formula, system, functional, remark, result
"slab model of the monoclinic ZrO2 (011) surface (P21/c, free-standing, 3 cation layers)", adsorbate-free, r2SCAN+rVV10, not checked against measurements, "d_1,2 (cation layers numbered from the higher-E_vac surface) 1.437 Å; d_2,3 (cation layers numbered from the higher-E_vac surface) 2.051 Å"
a free-standing (001) film of 6 cation layers cut from tetragonal (P42/nmc) HfO2, "indexed on a 3.6 × 3.6 × 5.2 Å cell, with 2 NH3 taken up on each face per 25 Å² cell", r2SCAN+rVV10, not checked against measurements; it may have no barrier to the lower form; only metastable, "separation of cation layers 1 and 2 (layer 1 outermost, mean of the two faces) 2.589 Å; separation of cation layers 2 and 3 (layer 1 outermost, mean of the two faces) 2.594 Å; separation of cation layers 3 and 4 (layer 1 outermost, mean of the two faces) 2.589 Å"